Calculated properties

Compound & System & Theory & Remark & Free surface segregation energy E$_{seg}$ (bulk Cu substitutional reference, as-cleaved solute site, exothermic negative) [eV] \\
\hline
Ga at the fcc Cu Σ5 (310)[001] symmetric tilt GB & area per solute atom of 0.81 nm² & r2SCAN & not checked against measurements & -0.46 \\